1. RhAsTe (P213), on the lattice of RhAsSe: DFT (PBEsol) (remark: without LO-TO splitting) highest zone-center phonon frequency 314 cm-1
2. CuInSn (R-3m): PET-OMat-S (machine-learned potential) (remark: without LO-TO splitting) highest zone-center phonon frequency 143 cm-1
3. BaFe2C2 (I4/mmm): SOGGA (remark: without LO-TO splitting) highest zone-center phonon frequency 646 cm-1
4. RbTaF3 (Pm-3m), under biaxial strain of -1.5% in the (001) plane: PET-OMAD-S (machine-learned potential) (remark: without LO-TO splitting) highest zone-center phonon frequency 496 cm-1
5. MgBeGe2P4 (I-4), -1% biaxial strain in the (110) plane: DFT (r2SCAN) (remark: without LO-TO splitting) highest zone-center phonon frequency 531 cm-1
6. CaZr2TeO8 (Cmmm), -3% biaxial strain in the (001) plane: DFT (r2SCAN) (remark: without LO-TO splitting) highest zone-center phonon frequency 852 cm-1
7. Hf2PtH2 (I4/mmm): hybrid DFT (HSE06) (remark: without LO-TO splitting) highest zone-center phonon frequency 1184 cm-1
8. barium yttrium tantalate (Ba2YTaO6) (C2/m): WC (remark: without LO-TO splitting) highest zone-center phonon frequency 810 cm-1